First-principles data

formula & symmetry & case & method & remark & result \\
\hline
a-Y$_{0.9}$Si$_{0.1}$O$_{1.55}$ deposited on gallium nitride & - & - & dielectric-dependent PBE0 & a learned potential made the glass & calculated insulator bandgap E$_{g}$ 6.02 eV \\
cubic lanthanum antimonide (100) on top of orthorhombic zirconia(100) & - & - & r²SCAN+rVV10 & this method failed a lab check: work of separation & work of separation per unit area 1.03 J m-2 \\
cubic vanadium nitride (100) contact on cubic iridium triphosphide (100) & - & - & r²SCAN+rVV10 with HSE06 band edges & this method failed a lab check: a barrier's change between two metals on one substrate & Schottky barrier to the conduction band 1.16 eV; Schottky barrier to the valence band -0.461 eV \\
cubic AuZn(100) on top of cubic MgSe$_{2}$(100), fit 2 & - & - & r²SCAN+rVV10 & - & shortest interfacial contact distance 2.43 angstrom; interface dipole -0.467 eV \\
tetragonal CuGa$_{3}$As$_{2}$Te$_{2}$ & P$\bar{4}$m2 & - & r2SCAN meta-GGA & - & average volume per atom 24.9 Å³/atom \\
Li(110) on Ta2C(0001) (anti-CdI2 structure) & - & - & r²SCAN+rVV10 & - & interface separation energy 2.41 J m-2; work of adhesion (capped at twice the metal surface energy) 1.10 J m-2; Young–Dupré contact angle 0 °; film–substrate separation 2.47 angstrom \\
orthorhombic Bi$_{2}$GeO$_{5}$(110)/tetragonal zinc germanium arsenide (110) junction & - & - & r²SCAN+rVV10 with HSE06 band edges & - & VBO (Bi$_{2}$GeO$_{5}$ relative to ZnGeAs$_{2}$) -3.01 eV; CBO (Bi$_{2}$GeO$_{5}$ relative to ZnGeAs$_{2}$) -0.501 eV \\
P4/mbm Hf3Ge2(110) on Fm-3m LiI(110) & - & - & r²SCAN+rVV10 with HSE06 band edges & this method failed a lab check: a barrier's change between two metals on one substrate & Schottky barrier to the conduction band 1.95 eV; Schottky barrier to the valence band 3.02 eV \\
GaSi$_{3}$ on a-ZrO$_{2}$ & - & - & r²SCAN with HSE06 band edges & a learned potential made the glass; doubtful & Schottky barrier to the valence band 4.12 eV \\
tetragonal Ba$_{7}$Bi$_{3}$O$_{2}$ & I4/mmm & - & r2SCAN meta-GGA & - & compression modulus 35 GPa \\
rhombohedral KPrO$_{2}$(10$\bar{1}$4) on top of tetragonal CZTS(001) & - & - & r²SCAN+rVV10 & - & work of separation per unit area 1.10 J m-2; shortest interfacial contact distance 1.93 angstrom \\
P63/mmc Ti2AlN(0001) on R-3c Ga2O3(0001) & - & - & r²SCAN+rVV10 & - & shortest interfacial contact distance 2.30 angstrom; interface dipole 1.47 eV \\
rhombohedral KSmS$_{2}$(10$\bar{1}$4) on top of cubic strontium sulfide (100) & - & - & r²SCAN+rVV10 & - & work of separation per unit area 1.07 J m-2; shortest interfacial contact distance 2.87 angstrom; interface dipole 0.383 eV \\
YCu2Si2 & I4/mmm & (101) surface & r2SCAN meta-GGA & - & surface energy σ 1.69 J m-2 \\
orthorhombic copper diselenide (010) on top of cubic MgPd(110) & - & - & r²SCAN+rVV10 & - & work of separation per unit area 1.72 J m-2; shortest interfacial contact distance 2.46 angstrom; V$_{CPD}$ 1.05 eV \\
a-NbO$_{1.82}$N$_{0.45}$ deposited on 4H-SiC & - & - & dielectric-dependent PBE0 & a learned potential made the glass & calculated insulator bandgap E$_{g}$ 3.74 eV \\
cubic BaMoO$_{3}$(111) on top of trigonal Ba$_{5}$Nb$_{4}$O$_{15}$(0001) & - & - & r²SCAN+rVV10 & - & shortest interfacial contact distance 2.06 angstrom; interface dipole 1.81 eV \\
Pm-3m LaB6(111) on R-3c TeO3(10-11) & - & - & r²SCAN+rVV10 with HSE06 band edges & this method failed a lab check: a barrier's change between two metals on one substrate & Schottky barrier to the conduction band -0.323 eV; Schottky barrier to the valence band 3.47 eV \\
tetragonal ditungsten boride (101) contact on cubic sodium iodide (100) & - & - & r²SCAN+rVV10 with HSE06 band edges & this method failed a lab check: a barrier's change between two metals on one substrate & Schottky barrier to the conduction band 1.33 eV; Schottky barrier to the valence band 3.14 eV \\
cubic hafnium oxide (111) on top of trigonal BaMg$_{2}$Sb$_{2}$(0001) & - & - & r²SCAN+rVV10 & - & work of separation per unit area 0.837 J m-2; shortest interfacial contact distance 1.98 angstrom; interface dipole -0.303 eV \\
P-31c Ti6O(0001) on Pnma BaSi2O5(100) & - & - & r²SCAN+rVV10 with HSE06 band edges & this method failed a lab check: a barrier's change between two metals on one substrate & Schottky barrier to the conduction band 0.606 eV; Schottky barrier to the valence band 6.07 eV \\
orthorhombic silver copper sulfide (010)/tetragonal AlInP$_{2}$(100) [zincblende (110)] junction, fit 3 & - & - & r²SCAN+rVV10 with HSE06 band edges & - & VBO (AgCuS relative to AlInP$_{2}$) 0.805 eV; CBO (AgCuS relative to AlInP$_{2}$) -0.253 eV \\
rhombohedral potassium nitrate (11$\bar{2}$0)/tetragonal silver aluminum telluride (101) junction & - & - & r²SCAN+rVV10 with HSE06 band edges & - & VBO (KNO$_{3}$ relative to AgAlTe$_{2}$) -3.48 eV; CBO (KNO$_{3}$ relative to AgAlTe$_{2}$) -0.385 eV \\
Fm-3m RbI(100) on R-3m NaN3(01-12) & - & - & r²SCAN+rVV10 with HSE06 band edges & - & VBO (RbI relative to NaN$_{3}$) 0.366 eV; CBO (RbI relative to NaN$_{3}$) -0.264 eV \\
orthorhombic yttrium orthoferrite (001) on top of orthorhombic lanthanum gallate (100) & - & - & r²SCAN+rVV10 & - & work of separation per unit area 3.04 J m-2; shortest interfacial contact distance 1.98 angstrom; interface dipole 0.0515 eV \\
orthorhombic platinum digermanide (010) on top of orthorhombic germanium selenide (100) & - & - & r²SCAN+rVV10 & this method failed a lab check: work of separation & work of separation per unit area 0.827 J m-2 \\
chromium(110)/wolframite-structured zinc tungstate (010) & - & - & r²SCAN+rVV10 & - & film–substrate separation 1.27 angstrom \\
orthorhombic tantalum monoboride (010) on top of tetragonal dicobalt boride (101) & - & - & r²SCAN+rVV10 & - & work of separation per unit area 6.12 J m-2; shortest interfacial contact distance 2.23 angstrom; V$_{CPD}$ -0.263 eV \\
rhombohedral germanium telluride (11$\bar{2}$0)/cubic platinum diarsenide (110) junction & - & - & r²SCAN+rVV10 with HSE06 band edges & - & VBO (GeTe relative to PtAs$_{2}$) 0.579 eV; CBO (GeTe relative to PtAs$_{2}$) 0.569 eV \\
silver niobate/PbSn$_{0.5}$Ti$_{0.5}$O$_{3}$ interface, coherently strained to (001)-oriented PbHf$_{0.75}$Ge$_{0.25}$O$_{3}$ & - & - & a dielectric-dependent hybrid+SOC & this method failed a lab check: barrier for electrons & CBO (PbSn$_{0.5}$Ti$_{0.5}$O$_{3}$ relative to AgNbO$_{3}$) 0.829 eV \\
hexagonal delafossite CuScO$_{2}$ & - & - & r2SCAN meta-GGA & - & density 4.59 g/cm³; signed distance to the hull of all other phases (positive above) 12 meV/atom; cohesive energy of the solid 5.99 eV per atom \\
Zn$_{3}$Ta on a-ZrO$_{2}$ & - & - & r²SCAN with HSE06 band edges & a learned potential made the glass; doubtful & Schottky barrier to the valence band 3.99 eV \\